formula & symmetry & system & functional & remark & result \\
\hline
NbC & Fm-3m & interstitial N, another low site, N takes a site of C and pushes that atom out, N next to 6 Nb and 1 C, host C displaced off the lattice sites, 0.21 Å from the nearest ideal C site & PBEsol on rescaled r2SCAN geometries & not checked against measurements & energy relative to the most stable r2SCAN site (N with 1 C neighbors) excluding zero-point energy -0.15 eV \\
tetragonal Ta & P4$_2$/mnm & H$_{i}$, other low-energy H position, CN = 4 (Ta), 1.87 Å to the nearest regular Ta lattice site & PBEsol on rescaled r2SCAN geometries & not checked against measurements & energy relative to the most stable r2SCAN site (H with 4 Ta neighbors) excluding zero-point energy 0.14 eV \\